Computed values

## Ba2 O6 Ti1 Zr1 (P4/mmm, No. 123), P = 8 GPa
DFT (LDA) results
change in volume: -3.941 %

## Co3 Cu3 Ni1 Zn1 (P-6m2, No. 187), P = 4 GPa
DFT-PBEsol results
change in volume: -1.955 %

## Cd2 Hg1 S2 Se1 (P3m1, No. 156), P = 1.5 GPa
DFT-PBE results
change in volume: -2.815 %

## ordered GaAs₀.₆Sb₀.₄ (R3m, No. 160), P = 2 GPa
DFT-PBE results
change in volume: -3.452 %

## HfZr2GeO8 (P-4m2), at 4 GPa
DFT-PBEsol results
change in volume: -2.099 %

## Pb5C3Ge2 (R3m), at 1 GPa
DFT-PBE results
change in volume: -2.236 %

## Cu2 Pb1 S5 Sn1 (P3m1, No. 156), P = 0.5 GPa
rev-vdW-DF2 results
change in volume: -1.051 %

## As1 B1 In1 N1 (P3m1, No. 156), P = 2 GPa
rev-vdW-DF2 results
change in volume: -3.545 %

## O2 Sc2 Se1 (I4/mmm, No. 139), P = 5 GPa
DFT-PBEsol results
change in volume: -4.281 %

## Cl1 P1 Zr1 (P-4m2, No. 115), P = 0.5 GPa
DFT-PBEsol results
change in volume: -0.578 %

## Cu4 K3 Mo4 N8 Na1 (I-4m2, No. 119), P = 1.5 GPa
DFT-PBE results
change in volume: -2.323 %

## GeSc2Se2Te2 (R-3m), at 2 GPa
PBE+D3(BJ) results
change in volume: -6.406 %

## Ba1 O4 V1 Zn1 (I4mm, No. 107), P = 5 GPa
DFT (LDA) results
change in volume: -4.704 %

## Hf1 O2 Pb1 S1 (P4/mmm, No. 123), P = 10 GPa
DFT-PBEsol results
change in volume: -6.716 %

## tetragonal tungsten trioxide (P4/ncc, No. 130), P = 8 GPa
DFT-PBEsol results
change in volume: -7.908 %

## N2 Ta1 V1 (P4/mmm, No. 123), P = 10 GPa
DFT-PBEsol results
change in volume: -2.686 %